Computed values

arsenic dangling bond backed by two gallium atoms in the vicinity of the interface of Al2O3 with arsenic-terminated GaAs(001), 0.7 Å deep in GaAs, interface 1, top As-terminated GaAs(001)/Al2O3 interface; TASK (remark: one site in one model; a metastable level in HSE06; the same calculation in HSE06 failed its lab check on Si and SiC); transition level above valence band of GaAs (+1/0) 0.86 eV; transition level above valence band of GaAs (0/-1) 0.44 eV
a Ga dangling bond (backed by three As) with added H near the interface of HfO2 on GaAs(110), 0.9 Å into the GaAs from interface 1, the upper (110) face of GaAs against HfO2; hybrid DFT (HSE06) (remark: one site in one model; one charge is only metastable; a lower structure may be missing; this method missed its lab check); transition level above valence band of GaAs (0/-2) 1.33 eV